DFT results

Calculations on In₃Ga₃AlAs₇ [R3m] with HSE06 hybrid DFT yield a calculated minimum direct energy gap of 0.731 eV.

With HSE06 hybrid DFT, we obtain for ordered Ga₀.₅Al₀.₅N [P4/nmm] (+1.6% biaxial strain in the (001) plane, other dimensions held) a calculated minimum direct energy gap of 3.255 eV.

Calculations on CdAgRhH₆ [F-43m] with sX-LDA yield a calculated minimum direct energy gap of 3.913 eV.

Calculations on orthorhombic ZnGeN2 [Pna21] (+2% uniaxial strain along [100]) with r2SCAN meta-GGA yield a calculated minimum direct energy gap of 2.240 eV. Experiment gives unstrained ZnGeN2 (Pna21) a band gap of 3.3 eV (approximate value).

With DFT-LDA, we obtain for HgCd₂STe₂ [Cm] (remark: doubtful: the gap is so narrow that the bands may be crossed or inverted) a calculated minimum direct energy gap of 0.036 eV.

Calculations on 3R-tungsten disulfide (+3% shear strain between [1-100] and [11-20]) with DD-r2SCANH yield a calculated minimum direct energy gap of 2.347 eV. Experimentally, unstrained WS2 (3R, R3m) has a smallest direct gap of 2.06 eV (77 K, A exciton transition energy, exciton binding not added).

Calculations on calcium stannate [Imma] with HSE06 hybrid DFT yield a calculated minimum direct energy gap of 4.017 eV.

With DFT (PBEsol), we obtain for ordered Zr₀.₅Ti₀.₅GeO₄ [C222] a calculated minimum direct energy gap of 2.875 eV.